Calculations on δ-MoN [P6_3mc, #186] with DFT-r2SCAN yield an electronic density of states near the Fermi level (within about 0.4 eV) of 0.378 states/eV per atom.
With vdW-DF-cx, we obtain for CuCo3PtNi3 [P-4m2] a total magnetic moment per atom of 0.89 μB per atom.
With DFT-r2SCAN, we obtain for monoclinic YLuAl2O6 [P2_1/c, #14] a theoretical Eg of 3.58 eV.
With PET-MAD-S 1.6 (machine-learned potential), we obtain for orthorhombic TiMoAl4 [Amm2, #38] a lowest Γ-point phonon frequency excluding acoustic modes (imaginary reported as negative) of 190.1 cm^-1.